PW91 gives cubic SrRuO3 (remark: not the ground state) a D(E) averaged from about 0.2 eV below to about 0.2 eV above E_F of 0.448 states/eV per atom, a spin polarization near E_F of -3.27 % and a highest spin magnetic moment among all atomic sites of 1.266 μB. When SrRuO3 (perovskite, Pnma) is measured, the ordered moment is 1.4 μB (for Ru, neutron diffraction).